Calculated properties

MgCuZn11 (C2/m) | r²SCAN | ρ × λ (worst axis): 10.4 ×10⁻¹⁶ Ω m²
Rb3PbMg2F9 (P-3m1) | r²SCAN | density of states effective mass for electrons: 9.5 m0 | Nc at 300 K: 7.4e+20 cm⁻³ | splitting between the lowest and second-lowest conduction bands: 0.28 eV | hole mass: 5.4 m0 | valence band DOS mass: 10 m0 | effective density of states in the valence band at 300 K: 8e+20 cm⁻³
C4H16Fe3N4Se4 (C2/c) | r²SCAN+rVV10 | stiffness coefficient c44: 14.3 GPa | stiffness coefficient c55: 13.5 GPa | stiffness coefficient c66: 12.0 GPa | stiffness coefficient c15: -2.2 GPa | stiffness coefficient c25: 0.3 GPa | stiffness coefficient c35: 0.8 GPa
Mg4Ru (I4/m) | r²SCAN | unscreened plasma frequency: 3.93 eV | Fermi velocity vF (rms): 5.12 ×10⁵ m/s | ρ0λ product: 16.9 ×10⁻¹⁶ Ω m² | plasma frequency along the direction where it is lowest: 3.57 eV | max. plasma freq.: 4.10 eV | figure of merit ρλ along the optimal transport axis: 15.7 ×10⁻¹⁶ Ω m²
Ca2Cu4AgGe3 (P-4m2) | r²SCAN | average Bader charge of Ca: 1.42 e | average Bader charge of Cu: -0.24 e | average Bader charge of Ag: -0.31 e | average Bader charge of Ge: -0.52 e
CaLa2Rh (R-3m) | r²SCAN | ε2^inter(0.5 eV): 72 | ε2^inter(0.75 eV): 41 | ε2^inter(1 eV): 25 | ε2^inter(1.25 eV): 21 | ε2^inter(1.5 eV): 16 | ε2^inter(2 eV): 10
C12H16N6O2 (C2/c) | r²SCAN+rVV10 | average Bader charge of C: 0.65 e | average Bader charge of H: 0.15 e | average Bader charge of O: -1.16 e | average Bader charge of N: -1.32 e
Cs3KSb2O5 (Cm) | r²SCAN+rVV10 | VB1–VB2 splitting: 0.29 eV
Ni8ZnSn2 (Immm) | r²SCAN | occupation n_5p per Sn atom: 3.0 | centre of gravity of the occupied Sn 5p states with respect to the Fermi energy: -4.12 eV
Zr3PdPt2Zn2In (Amm2) | r²SCAN | occupation n_3d per Zn atom: 9.9 | centre of gravity of the occupied Zn 3d states with respect to the Fermi energy: -7.23 eV | occupation n_5s per In atom: 1.2 | centre of gravity of the occupied In 5s states with respect to the Fermi energy: -6.25 eV | occupation n_5p per In atom: 2.5 | centre of gravity of the occupied In 5p states with respect to the Fermi energy: -2.96 eV
CeNi5Si2 (Immm) | r²SCAN | occupation n_5d per Ce atom: 2.6 | centre of gravity of the occupied Ce 5d states with respect to the Fermi energy: -2.89 eV | occupation n_4f per Ce atom: 1.1 | centre of gravity of the occupied Ce 4f states with respect to the Fermi energy: -0.66 eV | occupation n_3d per Ni atom: 8.9 | centre of gravity of the occupied Ni 3d states with respect to the Fermi energy: -2.28 eV
MnAu5 (Cmmm) | r²SCAN | logarithmic volume derivative of the magnetic moment: 0.24 | bulk modulus B: 142 GPa